Calculated properties

formula; symmetry; case; functional; result
hexagonal Ag4NiSn4; P-6m2; -; r2SCAN meta-GGA; formation energy 0.04 eV atom⁻¹
rhombohedral Ni4O8Zn; R-3m; (0001) surface; r2SCAN meta-GGA; E_vac − E_F 4.68 eV